Crystal; Space group; System; Theory; Result
TaNb3Ni2Si4; Cm; -; HSE06; electronic density of states near the Fermi level (within about 0.2 eV) 0.173 states/eV per atom
Zr2TaC2; C2/c; -; PBEsol; "electronic density of states near the Fermi level (within about 0.2 eV) 0.401 states/eV per atom; isotropic shear modulus μ (Hill approximation) 130.0 GPa; modulus of elasticity (Hill average) 318.4 GPa; Poisson's ratio (Voigt–Reuss–Hill average) 0.225; longitudinal wave speed c_L in a polycrystal 6.407 km/s; v_t (polycrystal) 3.819 km/s"
MoPd3Si5 (molybdenum palladium silicide); P3m1; -; AM05; electronic density of states near the Fermi level (within about 0.2 eV) 0.476 states/eV per atom
Zr5Mo2; I4/mmm; on the lattice of Nb5Mo2; PBEsol; electronic density of states near the Fermi level (within about 0.2 eV) 1.282 states/eV per atom
Ni2Co3 intermetallic; I4/mmm; keeping the Rh2Co3 lattice; PBEsol; "electronic density of states near the Fermi level (within about 0.2 eV) 1.241 states/eV per atom; spin polarization P close to the Fermi level -71.98 %; largest atomic spin magnetic moment 1.758 μ_B"
CuAuSn; I4/mmm; -; r²SCAN; electronic density of states near the Fermi level (within about 0.2 eV) 0.283 states/eV per atom
Ni5IrGe3 (nickel iridium germanide); Amm2; -; PBEsol; electronic density of states near the Fermi level (within about 0.2 eV) 0.395 states/eV per atom
BaPtSi3 (barium platinum silicide); I4mm; -3% isotropic strain within the (001) plane; WC; "electronic density of states near the Fermi level (within about 0.2 eV) 0.294 states/eV per atom; E_strain 21.41 meV atom⁻¹; average of the two in-plane principal stresses (tension taken as positive) -6.185 GPa"
ScPtAuCu; Pmmm; +2.25% biaxial strain in the (001) plane; LAK; "electronic density of states near the Fermi level (within about 0.2 eV) 0.556 states/eV per atom; Fermi velocity averaged over the Fermi surface 4.570 10⁵ m/s"
MnCo2Pb intermetallic; Fm-3m; -; MS-B86bl; "electronic density of states near the Fermi level (within about 0.2 eV) 0.564 states/eV per atom; Fermi velocity averaged over the Fermi surface 4.195 10⁵ m/s; spin polarization P close to the Fermi level 4.78 %; largest atomic spin magnetic moment 3.498 μ_B"
IrPt2Al4; C2/m; -; PBEsol; electronic density of states near the Fermi level (within about 0.2 eV) 0.325 states/eV per atom
AuZnGa2 intermetallic; Cmcm; -; PBEsol; electronic density of states near the Fermi level (within about 0.2 eV) 0.258 states/eV per atom
AgRu intermetallic; P4/mmm; -; MS2; "electronic density of states near the Fermi level (within about 0.2 eV) 0.975 states/eV per atom; Fermi velocity averaged over the Fermi surface 3.874 10⁵ m/s; spin polarization P close to the Fermi level 34.45 %; largest atomic spin magnetic moment 1.148 μ_B"
L12 NbRu3; Pm-3m; -; LDA; "electronic density of states near the Fermi level (within about 0.2 eV) 1.142 states/eV per atom; Fermi velocity averaged over the Fermi surface 4.718 10⁵ m/s"
LaPtGa3 intermetallic; I4mm; keeping the LaNiGa3 lattice; r²SCAN; electronic density of states near the Fermi level (within about 0.2 eV) 0.420 states/eV per atom
Ag2Zn3Ga3 intermetallic; R32; -; SG4; electronic density of states near the Fermi level (within about 0.2 eV) 0.178 states/eV per atom